First-principles data

At the HSE06 on a learned potential's paths level, diffusion of interstitial oxygen in Hg-1201 in P4/mmm, no. 123 (ion charge: -2, path: the easiest) shows a migration barrier of 1.00 eV.